Calculated properties

gaseous Nb2Cl10 in the saturated vapor over solid Nb2Cl10, molecular crystal, SG P21/c, 2 f.u./primitive cell by rev-vdW-DF2 (remark: this method missed its lab check on differences between like compounds; melting and decomposition are ignored; this functional's sublimation energies depend on the pseudopotentials) -> mole fraction in the saturated vapor at a total pressure of 1 Torr 2e-05
gaseous MnC5O5 in the saturated vapor over solid Mn2(CO)10, molecular crystal, SG C2/c, 2 f.u./primitive cell by r2SCAN-D4//rev-vdW-DF2 (remark: the same calculation in rev-vdW-DF2 missed its lab check on differences between like compounds; melting and decomposition are ignored; this method overstates metal-organics' vapor pressures, on average over tenfold) -> mole fraction in the saturated vapor at a total pressure of 1 Torr 1.5e-07
gaseous TiC10H30N6Si in the saturated vapor over solid Ti2(C6H18N4Si)2(NMe2)4 (C6H18N4Si has SMILES CN(C)[Si]([N-2])(N(C)C)N(C)C), P-1 molecular crystal with 1 formula unit in the primitive unit cell by PBE0-D4//rev-vdW-DF2 (remark: the same calculation in rev-vdW-DF2 missed its lab check on differences between like compounds; melting and decomposition are ignored; this method overstates metal-organics' vapor pressures, on average over tenfold) -> mole fraction in the saturated vapor at a total pressure of 1 Torr 2.8e-24
gaseous AlC8ClH19N in the saturated vapor over solid Al2(NEt2)2(tBu)2Cl2, molecular lattice, sp. gr. P-1, primitive-cell Z = 1, hypothetical packing borrowed from the Ga congener by PBE0-D4//rev-vdW-DF2 (remark: the same calculation in rev-vdW-DF2 missed its lab check on differences between like compounds; melting and decomposition are ignored; this method overstates metal-organics' vapor pressures, on average over tenfold) -> mole fraction in the saturated vapor at a total pressure of 1 Torr 5.5e-09
gaseous GaC5H12N in the saturated vapor over solid Ga2(C5H10N)2H4 (C5H10N has SMILES C1CC[N-]CC1), molecular crystal, SG P21/c, 2 f.u./primitive cell by PBE0-D4//rev-vdW-DF2 (remark: the same calculation in rev-vdW-DF2 missed its lab check on differences between like compounds; melting and decomposition are ignored; this method overstates metal-organics' vapor pressures, on average over tenfold) -> mole fraction in the saturated vapor at a total pressure of 1 Torr 7.9e-08
gaseous InC4H13N2 in the saturated vapor over solid In2(C2H7N2)2(Me)4 (C2H7N2 has SMILES CN(C)[NH-]), molecular lattice, sp. gr. P-1, primitive-cell Z = 1, hypothetical packing borrowed from the Ga congener by rev-vdW-DF2 (remark: this method missed its lab check on differences between like compounds; melting and decomposition are ignored; this method overstates metal-organics' vapor pressures, on average over tenfold; the real compound may be bridged, and far less volatile; this functional's sublimation energies depend on the pseudopotentials) -> mole fraction in the saturated vapor at a total pressure of 1 Torr 3e-07
gaseous ZnC12H29N3O in the saturated vapor over solid Zn2(C10H24N3O)2(Et)2 (C10H24N3O has SMILES CN(C)CC([O-])(CN(C)C)CN(C)C), P-1 molecular crystal with 1 formula unit in the primitive unit cell by r2SCAN-D4//rev-vdW-DF2 (remark: the same calculation in rev-vdW-DF2 missed its lab check on differences between like compounds; melting and decomposition are ignored; this method overstates metal-organics' vapor pressures, on average over tenfold) -> mole fraction in the saturated vapor at a total pressure of 1 Torr 0.92
gaseous Zn2(C8H18NO)2(Et)2 in the saturated vapor over solid Zn2(C8H18NO)2(Et)2 (C8H18NO has SMILES CC(CN(C)C)C(C)(C)[O-]), molecular crystal, SG P21/c, 2 f.u./primitive cell by r2SCAN-D4//rev-vdW-DF2 (remark: the same calculation in rev-vdW-DF2 missed its lab check on differences between like compounds; melting and decomposition are ignored; this method overstates metal-organics' vapor pressures, on average over tenfold) -> mole fraction in the saturated vapor at a total pressure of 1 Torr 1
gaseous Y2(C4H14NSi2)6 in the saturated vapor over solid Y2(C4H14NSi2)6 (C4H14NSi2 has SMILES C[SiH](C)[N-][SiH](C)C), molecular crystal, space group P-1, 2 formula units per primitive cell by r2SCAN-D4//rev-vdW-DF2 (remark: the same calculation in rev-vdW-DF2 missed its lab check on differences between like compounds; melting and decomposition are ignored; this method overstates metal-organics' vapor pressures, on average over tenfold) -> mole fraction in the saturated vapor at a total pressure of 1 Torr 2.6e-06
gaseous Al3(OMe)3Cl6 in the saturated vapor over solid Al3(OMe)3Cl6, molecular crystal, space group P21/c, 4 formula units per primitive cell by r2SCAN-D4//rev-vdW-DF2 (remark: the same calculation in rev-vdW-DF2 missed its lab check on differences between like compounds; melting and decomposition are ignored; this method overstates metal-organics' vapor pressures, on average over tenfold) -> mole fraction in the saturated vapor at a total pressure of 1 Torr 1
gaseous Cu2(C14H25N2O)2 in the saturated vapor over solid Cu2(C14H25N2O)2 (C14H25N2O has SMILES COC(=NC1CCCCC1)[N-]C1CCCCC1), molecular crystal, SG P21/c, 2 f.u./primitive cell by rev-vdW-DF2 (remark: this method missed its lab check on differences between like compounds; melting and decomposition are ignored; this method overstates metal-organics' vapor pressures, on average over tenfold; a very soft mode may overstate the entropy and pressure; this functional's sublimation energies depend on the pseudopotentials) -> mole fraction in the saturated vapor at a total pressure of 1 Torr 1
gaseous Hf2Cl8 in the saturated vapor over solid HfCl4, chain polymer in P2/c, Z(primitive) = 2 by r2SCAN-D4//rev-vdW-DF2 (remark: the same calculation in rev-vdW-DF2 missed its lab check on differences between like compounds; melting and decomposition are ignored) -> mole fraction in the saturated vapor at a total pressure of 1 Torr 9.5e-06
gaseous Al2(NEt2)2H4 in the saturated vapor over solid Al2(NEt2)2H4, molecular crystal, SG P21/c, 2 f.u./primitive cell by PBE0-D4//rev-vdW-DF2 (remark: the same calculation in rev-vdW-DF2 missed its lab check on differences between like compounds; melting and decomposition are ignored; this method overstates metal-organics' vapor pressures, on average over tenfold; a very soft mode may overstate the entropy and pressure) -> mole fraction in the saturated vapor at a total pressure of 1 Torr 1
gaseous Cu2(C10H21N2)2 in the saturated vapor over solid Cu2(C10H21N2)2 (C10H21N2 has SMILES CCC(C)N=C(C)[N-]C(C)CC), C2/c molecular crystal, primitive cell of 2 formula units, disorder represented by an ordered model by r2SCAN-D4//rev-vdW-DF2 (remark: the same calculation in rev-vdW-DF2 missed its lab check on differences between like compounds; melting and decomposition are ignored; this method overstates metal-organics' vapor pressures, on average over tenfold; the crystal's structure is less sure, from a coarse mesh; a very soft mode may overstate the entropy and pressure) -> mole fraction in the saturated vapor at a total pressure of 1 Torr 1
gaseous AlI3 in the saturated vapor over solid Al2I6, molecular crystal, SG P21/c, 2 f.u./primitive cell by PBE0-D4//rev-vdW-DF2 (remark: the same calculation in rev-vdW-DF2 missed its lab check on differences between like compounds; melting and decomposition are ignored; a very soft mode may overstate the entropy and pressure) -> mole fraction in the saturated vapor at a total pressure of 1 Torr 0.14
gaseous AlC4Cl2H10N in the saturated vapor over solid Al2(NHtBu)2Cl4, molecular solid, P21/c, 2 f.u. per primitive cell, assumed isostructural with the gallium analogue by r2SCAN+rVV10//rev-vdW-DF2 (remark: the same calculation in rev-vdW-DF2 missed its lab check on differences between like compounds; melting and decomposition are ignored; a very soft mode may overstate the entropy and pressure) -> mole fraction in the saturated vapor at a total pressure of 1 Torr 8.4e-12
gaseous LaC12H42N3Si6 in the saturated vapor over solid La2(C4H14NSi2)6 (C4H14NSi2 has SMILES C[SiH](C)[N-][SiH](C)C), molecular crystal, SG P-1, 2 f.u./primitive cell by r2SCAN+rVV10//rev-vdW-DF2 (remark: the same calculation in rev-vdW-DF2 missed its lab check on differences between like compounds; melting and decomposition are ignored) -> mole fraction in the saturated vapor at a total pressure of 1 Torr 1
gaseous Zn2(S2CNEt2)2(Et)2 in the saturated vapor over solid Zn2(S2CNEt2)2(Et)2, molecular crystal, SG P21/c, 2 f.u./primitive cell by r2SCAN+rVV10//rev-vdW-DF2 (remark: the same calculation in rev-vdW-DF2 missed its lab check on differences between like compounds; melting and decomposition are ignored) -> mole fraction in the saturated vapor at a total pressure of 1 Torr 0.00016
gaseous TiC10H27N3Si in the saturated vapor over solid Ti2(C6H15NSi)2(NMe2)4 (C6H15NSi has SMILES CC[Si]([N-2])(CC)CC), molecular crystal, SG P21/c, 2 f.u./primitive cell by r2SCAN-D4//rev-vdW-DF2 (remark: the same calculation in rev-vdW-DF2 missed its lab check on differences between like compounds; melting and decomposition are ignored; this method overstates metal-organics' vapor pressures, on average over tenfold) -> mole fraction in the saturated vapor at a total pressure of 1 Torr 2.7e-17